DFT results

We ran DFT-r2SCAN on an O atom (bonded to 3 In and 1 Ga; 3.29 Å from the defect) at an O vacancy (charge 0; the missing O was bonded to 2 In and 1 Ga; nearest metals Ga at 1.1 Å, In at 2.0 Å, In at 3.0 Å, Zn at 3.2 Å and In at 3.6 Å) in amorphous InGaZnO4 (cooled at 270 K/ps) (remark: not checked against measurements; a learned potential made the glass; includes a lasting rearrangement of the glass; with the core hole its sign may differ) and found that its ΔEB(O 1s, initial state) with respect to the pristine-film O average is 0.10 eV and its O 1s binding energy shift in the initial-state approximation, relative to the same atom without the defect is -0.27 eV.